DFT results

1. Si, complex of a substitutional Zn atom and a substitutional S atom, charge +1, spin 1/2, about Cs symmetry, nucleus: Zn with 3 Si at 2.34 to 2.41 Å and 1 S at 2.59 Å, part of the defect, 2.41 Å from the atom with the most spin: r2SCAN on HSE06 geometries (remark: probably depends on the cell's size) spin density integrated over the atom's Voronoi cell 0.092 electrons
2. 4H-SiC [P63mc], Ga on Si's site next to S on C's site, 4H polytype, charge 0, spin 1/2, on the hexagonal site of C and the hexagonal site of Si, about C1 symmetry, nucleus: Si with 3 C at 1.84 Å and 1 S at 2.17 Å, 3.62 Å from the atom with the most spin: PBEsol on HSE06 geometries (remark: may not be the lowest state of this charge; the cell is far too small for this state; sensitive to the k-mesh) spin density integrated over the atom's Voronoi cell 0.067 electrons
3. Ge, substitutional Mn atom, at the measured lattice, charge -2, spin 5/2, about Td symmetry, nucleus: Ge with 4 Ge at 2.43 to 2.46 Å, 3.99 Å from the atom with the most spin, mean of 12 alike: PBEsol on HSE06 geometries spin density integrated over the atom's Voronoi cell 0.020 electrons
4. baddeleyite-type HfO₂, complex of a substitutional Zr impurity at the Hf site and a substitutional S impurity at the O site, charge -1, spin 1/2, on the O site with 3 Hf at a mean 2.08 Å, about C1 symmetry, nucleus: Hf with 7 O at 2.05 to 2.25 Å, 3.3 Å from the atom with the most spin: DD-PBE0 on HSE06 geometries spin density integrated over the atom's Voronoi cell 0.028 electrons
5. zinc-blende SiGe [F-43m], Mn on Si's site, an ordered alloy, charge -1, spin 2, about Cs symmetry, nucleus: Ge with 3 Si at 2.37 to 2.38 Å and 1 Mn at 2.46 Å, 2.46 Å from the atom with the most spin: DD-PBE0 on HSE06 geometries (remark: may be spin-contaminated) spin density integrated over the atom's Voronoi cell 0.027 electrons
6. rutile SnO2 [P42/mnm], In on Sn's site next to Nb on Sn's site, charge +1, spin 1/2, about Cs symmetry, nucleus: Nb with 6 O at 1.90 to 2.05 Å, part of the defect, 5.02 Å from the atom with the most spin: DD-PBE0 on HSE06 geometries spin density integrated over the atom's Voronoi cell 0.000 electrons
7. HfZrO₄ [Pc], complex of a H interstitial defect and a substitutional Ta impurity at the Hf site, polar orthorhombic phase, Hf and Zr in alternate (001) planes, charge +1, spin 1/2, about C1 symmetry, nucleus: Hf with 7 O at 2.08 to 2.21 Å and 1 H at 2.44 Å, 3.85 Å from the atom with the most spin: DD-PBE0 on HSE06 geometries (remark: this charge is never the stable one) spin density integrated over the atom's Voronoi cell 0.005 electrons
8. alpha-quartz GeO2 [P3121], Si on Ge's site next to Y on Ge's site, charge 0, spin 1/2, about C1 symmetry, nucleus: Y with 6 O at 2.04 to 3.06 Å, part of the defect, 2.48 Å from the atom with the most spin: r2SCAN on HSE06 geometries (remark: a lower, rearranged state exists) spin density integrated over the atom's Voronoi cell -0.009 electrons
9. GaP, substitutional Zr impurity at the Ga site, charge -1, spin 1, about Td symmetry, nucleus: P with 3 Ga at 2.33 to 2.34 Å and 1 Zr at 2.51 Å, 2.51 Å from the atom with the most spin, mean of 4 alike: PBEsol on HSE06 geometries (remark: a mean over unlike nuclei or directions) spin density integrated over the atom's Voronoi cell 0.064 electrons
10. bixbyite Y₂O₃, substitutional Sc impurity at the Y site, charge +1, spin 1/2, on the Y site with 6 O at a mean 2.28 Å, about C1 symmetry, nucleus: Sc with 6 O at 2.07 to 2.29 Å, part of the defect, 2.29 Å from the atom with the most spin: PBEsol on HSE06 geometries spin density integrated over the atom's Voronoi cell -0.008 electrons
11. alpha-quartz SiO2 [P3221], Al on Si's site next to interstitial Li, charge -1, spin 1/2, about C1 symmetry, nucleus: Al with 4 O at 1.70 to 1.76 Å and 1 Li at 2.56 Å, part of the defect, 5.06 Å from the atom with the most spin: r2SCAN on HSE06 geometries (remark: this charge is never the stable one) spin density integrated over the atom's Voronoi cell 0.000 electrons
12. beta-Si₃N₄ [P6₃/m], complex of a substitutional Ti impurity at the Si site and a substitutional Al impurity at the Si site, charge 0, spin 1/2, about C1 symmetry, nucleus: Si with 4 N at 1.72 to 1.77 Å, 1.77 Å from the atom with the most spin, the lower in isotropic coupling's size of 2 such: PBEsol on HSE06 geometries spin density integrated over the atom's Voronoi cell 0.003 electrons
13. AlN, substitutional Zr impurity at the Al site, charge -1, spin 1, about C3v symmetry, nucleus: Zr with 5 N at 2.14 to 2.66 Å, part of the defect and with the most spin: r2SCAN on HSE06 geometries spin density integrated over the atom's Voronoi cell 1.061 electrons
14. alpha-Al₂O₃, complex of a substitutional Y impurity at the Al site and a substitutional Y impurity at the Al site, charge -1, spin 1/2, about C1 symmetry, nucleus: O with 3 Al at 1.79 to 1.97 Å and 1 Y at 2.11 Å, 3.25 Å from the atom with the most spin: r2SCAN on HSE06 geometries spin density integrated over the atom's Voronoi cell 0.106 electrons
15. monoclinic ZrO₂, complex of a substitutional Sc impurity at the Zr site and a substitutional N impurity at the O site, charge +1, spin 1/2, on the O site with 3 Zr at a mean 2.09 Å, about C1 symmetry, nucleus: Sc with 6 O at 2.06 to 2.27 Å and 1 N at 2.13 Å, part of the defect, 2.13 Å from the atom with the most spin: DD-PBE0 on HSE06 geometries spin density integrated over the atom's Voronoi cell -0.004 electrons